First-principles data

r2SCAN run on orthorhombic Fr4H10Mg3 [No. 64] finished: average Bader volume of Fr = 41.5 Å^3, average Bader volume of Mg = 6.1 Å^3, average Bader volume of H = 14.5 Å^3
r2SCAN run on trigonal ordered MgIn1.75Al0.25 [No. 164] finished: average Bader volume of Mg = 8.7 Å^3, average Bader volume of In = 32.7 Å^3, average Bader volume of Al = 17.9 Å^3
r²SCAN+rVV10 run on hexagonal BiIn [No. 176] finished: average Bader volume of In = 26.8 Å^3, average Bader volume of Bi = 36.1 Å^3
r2SCAN run on tetragonal GaPt2SiSr [No. 129] finished: average Bader volume of Sr = 17.0 Å^3, average Bader volume of Pt = 25.0 Å^3, average Bader volume of Ga = 15.2 Å^3, average Bader volume of Si = 12.7 Å^3
r2SCAN run on hexagonal Fe3Hf2Ru [No. 194] finished: average Bader volume of Hf = 14.1 Å^3, average Bader volume of Fe = 13.9 Å^3, average Bader volume of Ru = 19.7 Å^3
r2SCAN run on Ba2CuZn3Sn4 [P-4m2] finished: average Bader volume of Ba = 27.3 Å^3, average Bader volume of Cu = 18.7 Å^3, average Bader volume of Zn = 19.4 Å^3, average Bader volume of Sn = 29.7 Å^3
r2SCAN run on tetragonal Al7Ca6FO16 [No. 122] finished: average Bader volume of Ca = 12.8 Å^3, average Bader volume of Al = 3.5 Å^3, average Bader volume of O = 18.3 Å^3, average Bader volume of F = 18.2 Å^3
r²SCAN+U+rVV10 run on Cs2CrCl5 [P4/mmm] finished: average Bader volume of Cs = 36.2 Å^3, average Bader volume of Cr = 9.2 Å^3, average Bader volume of Cl = 30.2 Å^3
r²SCAN+U run on Np(PO4)Cl [C2/m] finished: average Bader volume of Np = 16.3 Å^3, average Bader volume of P = 2.8 Å^3, average Bader volume of O = 14.8 Å^3, average Bader volume of Cl = 27.1 Å^3
r2SCAN run on tetragonal AlGa2Mn5 [No. 139] finished: average Bader volume of Mn = 13.8 Å^3, average Bader volume of Ga = 15.4 Å^3, average Bader volume of Al = 12.5 Å^3
r2SCAN run on orthorhombic CuLaS3Sn [No. 62] finished: average Bader volume of La = 20.7 Å^3, average Bader volume of Cu = 13.2 Å^3, average Bader volume of Sn = 22.6 Å^3, average Bader volume of S = 25.5 Å^3
r2SCAN run on monoclinic Ag4CuSe8Sn3 [No. 12] finished: average Bader volume of Ag = 19.4 Å^3, average Bader volume of Cu = 13.3 Å^3, average Bader volume of Sn = 19.3 Å^3, average Bader volume of Se = 25.8 Å^3